{"compound": "the gas-phase reaction AlH2(vinyl) → AlH3 + C2H2", "method": "r²SCAN-D4//PBE0-D3(BJ)", "remark": "not checked against measurements", "reaction enthalpy change, ΔH_rxn (298 K) [kJ/mol]": 197.1}
{"compound": "monoclinic InGaZnO4", "space_group": "P2/m, monoclinic", "system": "Zn-on-Ga antisite defect, Ga and Zn ordered in rows, charge 0, spin 1/2, about Cs symmetry, nucleus: Ga with 5 O at 1.88 to 2.00 Å, 1.94 Å from the atom with the most spin", "method": "PBEsol on HSE06 geometries", "remark": "the isotropic part lacks core polarization", "A_iso(⁶⁹Ga) [MHz]": -45.0, "dipolar hyperfine coupling T(⁶⁹Ga) (A∥ = A_iso + 2T) [MHz]": 0.05}